Simulation summary

[HSE06 hybrid DFT] C_i near SiO₂ on polar-face 4H-SiC (model 3), 0.9 Å into the amorphous SiO2 from interface 1, the Si face, (0001), of 4H-SiC against SiO2, bonded to 1 C + 1 H at charge +2, bonded to 1 C + 1 H + 1 Si at charge -2 (remark: one site in one model; the defect moves or rebonds away from this site; this method missed its lab check): isotropic C-13 hyperfine coupling of the atom with the most spin (charge state +1) = 269.8 MHz